Calculated properties

LAK on r2SCAN geometries predicts that an O atom (bonded to 1 In and 3 Zn at 1.92 to 2.06 Å) in low-density amorphous structure of InGaZnO4 at 5.53 grams per cubic centimetre (defect-free, quenched sample 6) (remark: such values missed their lab check; a learned potential made the glass; the sign means little, as η is near 1) has a nuclear quadrupole coupling constant C_Q of ¹⁷O of -1.85 MHz.